DFT results

calcium scandium telluride (CaSc₂Te₄) [C2/m, monoclinic] / HSE06 with spin-orbit coupling / HSE06 direct–fundamental gap difference including SOC 0.44 eV / spin–orbit lowering of the HSE06 gap E_g 0.30 eV
chalcopyrite LiGaTe₂ / HSE06 with spin-orbit coupling / HSE06 direct–fundamental gap difference including SOC 0.13 eV / spin–orbit lowering of the HSE06 gap E_g 0.29 eV
ordered Cd₀.₅Zn₀.₅Te₀.₅Se₀.₅ [R3m, rhombohedral] / HSE06 with spin-orbit coupling / HSE06 direct–fundamental gap difference including SOC 0.00 eV / spin–orbit lowering of the HSE06 gap E_g 0.27 eV
β-SnS [Cmcm] / HSE06 with spin-orbit coupling / HSE06 direct–fundamental gap difference including SOC 0.52 eV / spin–orbit lowering of the HSE06 gap E_g 0.02 eV
silver indium tin selenide (AgInSnSe₄) [I4̄, tetragonal] / HSE06 with spin-orbit coupling / HSE06 direct–fundamental gap difference including SOC 0.00 eV / spin–orbit lowering of the HSE06 gap E_g 0.12 eV
SrSiTeO6 [P312] / HSE06 with spin-orbit coupling / HSE06 direct–fundamental gap difference including SOC 0.18 eV / spin–orbit lowering of the HSE06 gap E_g 0.00 eV
C₄N₄Te [P2₁2₁2₁, orthorhombic] / HSE06 with spin-orbit coupling / HSE06 direct–fundamental gap difference including SOC 0.00 eV / spin–orbit lowering of the HSE06 gap E_g -0.01 eV
MgB₂O₄ [Pbcn, orthorhombic] / HSE06 with spin-orbit coupling / HSE06 direct–fundamental gap difference including SOC 0.28 eV / spin–orbit lowering of the HSE06 gap E_g 0.00 eV